Simulation summary

compound	case	theory	remark	projectile kinetic energy at 0.8 fs [eV]	projectile kinetic energy at 5 fs [eV]	projectile kinetic energy at 9.2 fs [eV]	projectile kinetic energy at 13.4 fs [eV]	projectile kinetic energy at 17.6 fs [eV]	projectile kinetic energy at 21.8 fs [eV]
reconstructed bare β-Si3N4(0001)	one impact of a neutral 50 eV Ar atom, incident at 75° from the normal, on a line that passes 0.98 Å from N at the top and 1.38 Å from Si 0.6 Å below the top, slab at 0 K, depths below the host's highest atom, negative above it	r²SCAN molecular dynamics	one trajectory, not a mean	50.00	49.99	49.97	49.97	49.97	49.90